Q: What does HSE06 give for Au<sub>2</sub>MgSiSe<sub>2</sub>Te<sub>2</sub> (No. 5)?
A: The calculated E<sub>gap</sub> is 2.07 eV.

Q: What does r2SCAN+rVV10 give for the Ti-Au-In compound TiAuIn<sub>2</sub> (No. 123) (remark: doubtful: it includes the strain energy of another functional's geometry)?
A: The enthalpy of formation is -0.30 eV/atom.

Task: estimate the HLE17 result for the indium gallium sulfide InGaS<sub>2</sub> (No. 31).
Answer: calculated E<sub>gap</sub> 1.82 eV

Task: estimate the HSE06 result for HfNbAl4 (F-43m) (remark: doubtful: it includes the strain energy of another functional's geometry).
Answer: enthalpy of formation -0.43 eV/atom